We ran optB88-vdW on rev-vdW-DF2 geometries on an ordered monolayer of the carboxylic acid C5H10O2 (R-COOH → RCOO* + ½ H2, R = butyl) on bare Ni(111) (4.81 molecules per nm², 1 per cell) (remark: not checked against measurements) and found that its energy of reaction per attached molecule starting from the unfunctionalised substrate and the gas (negative if downhill) is -1.39 eV.
We ran r²SCAN+rVV10 on rev-vdW-DF2 geometries on an ordered monolayer of the sulfonic acid C8H18O3S (R-SO3H → RSO3* + H*, R = octyl, H* on a surface anion) on pristine (010) surface of β-Ga2O3 (2.91 molecules per nm², 2 per cell) (remark: not checked against measurements; the uncoated surface has a lower, rebuilt form) and found that its energy of reaction per attached molecule starting from the unfunctionalised substrate and the gas (negative if downhill) is -3.83 eV.